Crystal; Space group; Case; Theory; Remark; Result
Ga3Se2S; P3m1; +0.75% biaxial strain in the (0001) plane; rev-vdW-DF2; -; "direction-averaged hole mass m_h (harmonic mean) 0.212 m0; strain energy 0.809 meV per atom; avg. in-plane stress (+ = tension) 0.825 GPa"
H4MnO2Cl2; C2/m; -3% uniaxial strain along [001]; mBJ; "not the ground state; doubtful"; direction-averaged hole mass m_h (harmonic mean) 2.586 m0